Relaxed structures from a DFT study of AlH(CH3) adsorbed on Al/Co-terminated CoAl(110) precovered with 14.3 Al per nm²

They can include metastable forms and reference structures, such as a clean host or a free molecule. Learned potentials proposed many of the starting structures, and made any amorphous part.

A slab (Al46CCo32H4), relaxed in rev-vdW-DF2 with the first 32 atoms held:
83
Lattice="9.8332 0 0 -3.2777 9.2708 0 0 0 25" pbc="T T F"
Al 0 0 6
Co 2.458 0 6
Al 4.917 0 6
Co 7.375 0 6
Co -0.819 2.318 6
Al 1.639 2.318 6
Co 4.097 2.318 6
Al 6.555 2.318 6
Al -1.639 4.635 6
Co 0.819 4.635 6
Al 3.278 4.635 6
Co 5.736 4.635 6
Co -2.458 6.953 6
Al 0 6.953 6
Co 2.458 6.953 6
Al 4.917 6.953 6
Co 0.819 1.159 8.007
Al 3.278 1.159 8.007
Co 5.736 1.159 8.007
Al 8.194 1.159 8.007
Al 0 3.477 8.007
Co 2.458 3.477 8.007
Al 4.917 3.477 8.007
Co 7.375 3.477 8.007
Co -0.819 5.794 8.007
Al 1.639 5.794 8.007
Co 4.097 5.794 8.007
Al 6.555 5.794 8.007
Al -1.639 8.112 8.007
Co 0.819 8.112 8.007
Al 3.278 8.112 8.007
Co 5.736 8.112 8.007
Al 0 0.003 10.025
Co 2.454 0 10.008
Co -0.819 2.321 10.01
Al 1.638 2.323 10.03
Co 4.092 2.315 9.999
Al 6.56 2.32 10.014
Co 0.821 4.637 10.007
Al 3.283 4.637 10.032
Co 5.738 4.64 10.009
Al 8.191 4.634 10.018
Co 2.464 6.945 9.997
Al 4.918 6.947 10.028
Co -2.461 6.96 10.006
Al -0.004 6.958 10.009
Al 1.633 9.265 10.006
Co 4.1 9.267 10.001
Co 5.739 1.135 12.008
Al 3.271 1.16 12.015
Al 8.199 1.163 12.019
Al 4.901 3.445 11.978
Al -0.019 3.487 12.021
Co -0.813 5.799 12.031
Al 1.643 5.82 11.989
Al 6.583 5.843 12.017
Al -1.657 8.106 12.043
Co 0.783 8.123 12.035
Al 3.265 8.085 11.98
Co 0.827 1.159 12.061
Co 2.455 3.496 12.089
Co 7.343 3.495 12.075
Co 4.156 5.765 12.131
Co 5.718 8.127 12.07
Al 6.618 2.144 14.03
Al 0.059 6.832 14.042
Al 1.844 9.174 14.008
Al 1.488 2.471 14.051
Al -1.538 4.685 14.072
Al 2.964 4.822 14.122
Al 4.753 7.176 14.111
Al 6.489 9.253 14.07
Al 5.676 4.639 14.301
Al 2.502 0.022 14.615
Al 4.061 2.361 14.605
Al 8.96 2.326 15.061
Al 2.275 7.063 15.427
Al 4.336 5.803 16.353
H 2.847 6.743 16.992
H 5.923 4.515 17.917
C 5.053 5.17 18.07
H 4.287 4.612 18.629
H 5.37 6.025 18.687

A slab (Al46CCo32H4), relaxed in rev-vdW-DF2 with the first 32 atoms held:
83
Lattice="9.8332 0 0 -3.2777 9.2708 0 0 0 25" pbc="T T F"
Al 0 0 6
Co 2.458 0 6
Al 4.917 0 6
Co 7.375 0 6
Co -0.819 2.318 6
Al 1.639 2.318 6
Co 4.097 2.318 6
Al 6.555 2.318 6
Al -1.639 4.635 6
Co 0.819 4.635 6
Al 3.278 4.635 6
Co 5.736 4.635 6
Co -2.458 6.953 6
Al 0 6.953 6
Co 2.458 6.953 6
Al 4.917 6.953 6
Co 0.819 1.159 8.007
Al 3.278 1.159 8.007
Co 5.736 1.159 8.007
Al 8.194 1.159 8.007
Al 0 3.477 8.007
Co 2.458 3.477 8.007
Al 4.917 3.477 8.007
Co 7.375 3.477 8.007
Co -0.819 5.794 8.007
Al 1.639 5.794 8.007
Co 4.097 5.794 8.007
Al 6.555 5.794 8.007
Al -1.639 8.112 8.007
Co 0.819 8.112 8.007
Al 3.278 8.112 8.007
Co 5.736 8.112 8.007
Al 0.004 0.001 10.018
Al 1.634 2.316 10.014
Co 4.102 2.321 9.999
Al 6.557 2.312 10.03
Co 9.013 2.315 10.01
Al -1.638 4.632 10.025
Co 0.816 4.639 10.001
Al 3.283 4.641 10.006
Co 5.741 4.635 10.008
Co -2.456 6.947 10.006
Al 4.92 6.948 10.009
Al -0.001 6.96 10.028
Co 2.452 6.962 9.997
Co -0.822 9.267 10.009
Al 1.633 9.27 10.032
Co 4.096 9.269 10.007
Al 8.214 1.149 12.021
Al 3.294 1.191 11.978
Al -0.004 3.473 12.019
Co 2.456 3.501 12.008
Al 4.924 3.475 12.015
Al 1.651 5.821 11.981
Co 4.134 5.783 12.035
Al 6.574 5.8 12.043
Al -1.667 8.064 12.017
Al 3.274 8.086 11.989
Co 5.73 8.107 12.031
Co 0.852 1.14 12.075
Co 5.739 1.14 12.089
Co 7.367 3.477 12.061
Co -0.801 5.78 12.07
Co 0.761 8.141 12.131
Al 1.576 2.491 14.03
Al 3.073 4.732 14.008
Al 4.857 7.074 14.042
Al 6.706 2.165 14.051
Al -1.573 4.653 14.07
Al 0.163 6.73 14.112
Al 1.953 9.085 14.122
Al 6.455 9.221 14.072
Al -0.76 9.267 14.301
Al 4.133 2.275 14.605
Al 5.692 4.614 14.615
Al -0.766 2.31 15.06
Al 2.642 6.843 15.427
Al 0.582 8.105 16.353
H 2.071 7.165 16.992
H 2.251 0.093 17.918
C -0.133 8.741 18.07
H 3.9 0.063 18.608
H -0.411 7.886 18.705

A slab (Al46CCo32H4), relaxed in rev-vdW-DF2 with the first 32 atoms held:
83
Lattice="9.8332 0 0 -3.2777 9.2708 0 0 0 25" pbc="T T F"
Al 0 0 6
Co 2.458 0 6
Al 4.917 0 6
Co 7.375 0 6
Co -0.819 2.318 6
Al 1.639 2.318 6
Co 4.097 2.318 6
Al 6.555 2.318 6
Al -1.639 4.635 6
Co 0.819 4.635 6
Al 3.278 4.635 6
Co 5.736 4.635 6
Co -2.458 6.953 6
Al 0 6.953 6
Co 2.458 6.953 6
Al 4.917 6.953 6
Co 0.819 1.159 8.007
Al 3.278 1.159 8.007
Co 5.736 1.159 8.007
Al 8.194 1.159 8.007
Al 0 3.477 8.007
Co 2.458 3.477 8.007
Al 4.917 3.477 8.007
Co 7.375 3.477 8.007
Co -0.819 5.794 8.007
Al 1.639 5.794 8.007
Co 4.097 5.794 8.007
Al 6.555 5.794 8.007
Al -1.639 8.112 8.007
Co 0.819 8.112 8.007
Al 3.278 8.112 8.007
Co 5.736 8.112 8.007
Co 2.452 0.003 9.997
Al 9.83 0.001 10.016
Al 1.639 2.325 10.022
Co 4.092 2.314 10.012
Al 6.557 2.318 10.023
Co 9.009 2.324 10.01
Co 0.819 4.636 10.008
Al 3.286 4.633 10.031
Co 5.743 4.634 10.011
Al 8.19 4.636 10.026
Co 2.464 6.943 9.996
Al 4.924 6.945 10.026
Co -2.457 6.959 10.009
Al -0.005 6.954 10.003
Al 1.636 9.269 10.003
Co 4.102 9.269 10.001
Al 3.256 1.127 12.036
Co 5.721 1.133 12.027
Co 0.798 1.174 12.012
Al 8.196 1.151 12.036
Al -0.016 3.496 12.035
Al 4.914 3.462 12.013
Co -0.814 5.811 12.041
Al 1.648 5.806 12
Al 6.58 5.827 12.04
Al -1.629 8.128 12.04
Co 0.818 8.101 11.995
Al 3.281 8.09 11.981
Co 2.465 3.472 12.088
Co 7.353 3.481 12.08
Co 4.147 5.771 12.084
Co 5.739 8.122 12.069
Al 6.614 2.13 14.031
Al 1.531 2.37 14.026
Al 0.061 6.92 14.014
Al 1.787 9.132 14.009
Al -1.552 4.727 14.081
Al 2.969 4.845 14.112
Al 4.764 7.157 14.093
Al -3.199 9.215 14.072
Al 5.665 4.657 14.508
Al 4.071 2.358 14.645
Al 8.971 2.335 14.983
Al 2.538 0 15.159
Al 2.54 7.042 15.624
Al 0.221 7.186 16.71
H -0.291 8.888 16.822
H -1.949 6.344 17.802
H -0.68 5.096 17.893
C -0.878 6.174 17.993
H -0.66 6.47 19.03

A slab (Al46CCo32H4), relaxed in rev-vdW-DF2 with the first 32 atoms held:
83
Lattice="9.8332 0 0 -3.2777 9.2708 0 0 0 25" pbc="T T F"
Al 0 0 6
Co 2.458 0 6
Al 4.917 0 6
Co 7.375 0 6
Co -0.819 2.318 6
Al 1.639 2.318 6
Co 4.097 2.318 6
Al 6.555 2.318 6
Al -1.639 4.635 6
Co 0.819 4.635 6
Al 3.278 4.635 6
Co 5.736 4.635 6
Co -2.458 6.953 6
Al 0 6.953 6
Co 2.458 6.953 6
Al 4.917 6.953 6
Co 0.819 1.159 8.007
Al 3.278 1.159 8.007
Co 5.736 1.159 8.007
Al 8.194 1.159 8.007
Al 0 3.477 8.007
Co 2.458 3.477 8.007
Al 4.917 3.477 8.007
Co 7.375 3.477 8.007
Co -0.819 5.794 8.007
Al 1.639 5.794 8.007
Co 4.097 5.794 8.007
Al 6.555 5.794 8.007
Al -1.639 8.112 8.007
Co 0.819 8.112 8.007
Al 3.278 8.112 8.007
Co 5.736 8.112 8.007
Al 0.004 0.003 10.012
Co 7.374 0.001 9.997
Co -0.821 2.32 10.013
Al 1.636 2.315 10.022
Co 4.102 2.314 10.012
Al 6.559 2.321 10.017
Al -1.639 4.636 10.013
Co 0.822 4.634 10.011
Al 3.279 4.639 10.022
Co 5.738 4.639 10.008
Al 4.915 6.948 10.012
Co -2.457 6.952 10.002
Al 0 6.953 10.013
Co 2.455 6.954 10.013
Co -0.823 9.267 10.008
Al 1.636 9.267 10.018
Al 3.264 1.146 12.006
Al 8.197 1.139 12.009
Co 5.722 1.169 12.047
Al -0.006 3.483 12.019
Al 4.924 3.495 12.006
Co -0.82 5.794 12.042
Al 1.63 5.798 12.02
Al 6.568 5.804 12.027
Al -1.644 8.096 12.027
Al 3.297 8.116 12.009
Co 5.752 8.1 12.015
Co 0.818 1.145 12.076
Co 2.474 3.466 12.059
Co 7.376 3.491 12.064
Co 4.109 5.801 12.074
Co 0.805 8.106 12.066
Al 6.66 2.201 14.009
Al 1.508 2.467 14.037
Al 3.097 4.711 14.037
Al 4.946 7.031 14.036
Al 1.784 9.213 14.01
Al 6.49 9.214 14.037
Al -1.571 4.689 14.071
Al -0.034 6.87 14.072
Al 4.045 2.355 14.611
Al 2.483 0.039 14.743
Al 5.71 4.599 14.748
Al -0.796 2.367 15.088
Al 2.413 6.915 15.084
H 6.273 0.78 15.214
Al 4.385 9.063 15.727
C 4.266 9.15 17.7
H 7.542 0.921 18.054
H 3.345 8.671 18.067
H 5.124 8.633 18.155

A slab (Al46CCo32H4), relaxed in rev-vdW-DF2 with the first 32 atoms held:
83
Lattice="9.8332 0 0 -3.2777 9.2708 0 0 0 25" pbc="T T F"
Al 0 0 6
Co 2.458 0 6
Al 4.917 0 6
Co 7.375 0 6
Co -0.819 2.318 6
Al 1.639 2.318 6
Co 4.097 2.318 6
Al 6.555 2.318 6
Al -1.639 4.635 6
Co 0.819 4.635 6
Al 3.278 4.635 6
Co 5.736 4.635 6
Co -2.458 6.953 6
Al 0 6.953 6
Co 2.458 6.953 6
Al 4.917 6.953 6
Co 0.819 1.159 8.007
Al 3.278 1.159 8.007
Co 5.736 1.159 8.007
Al 8.194 1.159 8.007
Al 0 3.477 8.007
Co 2.458 3.477 8.007
Al 4.917 3.477 8.007
Co 7.375 3.477 8.007
Co -0.819 5.794 8.007
Al 1.639 5.794 8.007
Co 4.097 5.794 8.007
Al 6.555 5.794 8.007
Al -1.639 8.112 8.007
Co 0.819 8.112 8.007
Al 3.278 8.112 8.007
Co 5.736 8.112 8.007
Al 0.004 0.001 10.022
Co 2.458 -0.001 10.014
Al 4.918 0 10.014
Al 1.633 2.307 10.011
Co 4.097 2.318 10.006
Al 6.556 2.317 10.014
Co 9.013 2.316 10.01
Co 0.816 4.638 9.994
Al 3.286 4.644 10.011
Co 5.737 4.636 10.014
Al 8.189 4.633 10.015
Al 4.917 6.949 10.022
Co -2.456 6.951 10.01
Al 0.001 6.959 10.015
Co 2.459 6.955 10.01
Co 4.099 9.269 10.009
Co 5.751 1.149 12.042
Al 8.213 1.148 12.018
Al 3.289 1.162 12.026
Al -0.002 3.492 12.003
Co 2.461 3.474 11.978
Al 4.917 3.465 12.026
Co -0.825 5.798 12.043
Al 1.624 5.791 12.003
Al 6.562 5.807 12.031
Al -1.649 8.102 12.031
Al 3.295 8.098 12.018
Co 5.74 8.11 12.049
Co 0.829 1.159 12.097
Co 7.359 3.471 12.052
Co 4.1 5.786 12.099
Co 0.819 8.129 12.052
Al 6.677 2.164 14.034
Al 1.609 2.459 13.992
Al 3.133 4.614 13.993
Al -1.59 4.658 14.013
Al -0.005 6.898 14.013
Al 1.824 9.208 14.034
Al 4.96 7.037 14.086
Al 6.491 9.204 14.086
Al 2.488 0.037 14.706
Al 5.709 4.596 14.705
Al 4.157 2.275 14.77
Al -0.79 2.272 15.032
Al 2.512 6.94 15.029
H -0.638 5.666 15.284
Al 0.901 4.576 15.611
C 0.872 4.582 17.59
H 1.619 3.875 17.983
H -0.117 4.285 17.973
H 1.101 5.58 17.993
